{"formula": "Cd2SeS", "sg": "P3m1", "xc": "HSEsol", "calculated electronic band gap [eV]": 1.63}
{"formula": "CrB-type ScSi", "sg": "Cmcm", "xc": "r²SCAN", "calculated electronic band gap [eV]": 0.00, "expt.": "band gap = 0 eV (metallic, no gap)"}
{"formula": "La2N3Si", "sg": "C2/m, no. 12", "xc": "DD-RSH-CAM with spin-orbit coupling", "calculated electronic band gap [eV]": 1.26}
{"formula": "AgF5Mg2", "sg": "Cmcm, no. 63", "xc": "HSE06", "calculated electronic band gap [eV]": 4.28}